Computed values

formula  symmetry  method  formation energy [eV atom⁻¹]
Ni6BSn2  Fm-3m  GAM  -0.35